Computed values

Ba2 Cu3 O5 in Immm | hybrid DFT (HSE06) (remark: doubtful: it includes the strain energy of another functional's geometry) | formation energy from the elements -1.31 eV atom⁻¹
Mn1 Nb1 Pt14 in P4/mmm | PBEsol+DMFT | highest long-lived on-site d-electron moment in the paramagnetic (PM) phase 3.606 Bohr magnetons | instantaneous d-shell moment (maximum over sites) 3.729 Bohr magnetons